Simulation summary

- graphite (C) (space group P63/mmc), +3% biaxial strain in the (0001) plane, other dimensions held: rVV10 energy relative to the unstrained cell 56.49 meV/atom, mean in-plane stress, positive in tension 31.67 GPa
- CaSrTi2O6 (space group P4mm), -1.5% biaxial strain in the (001) plane: MACE-MPA-0 (machine-learned potential) energy relative to the unstrained cell 3.468 meV/atom, mean in-plane stress, positive in tension -2.298 GPa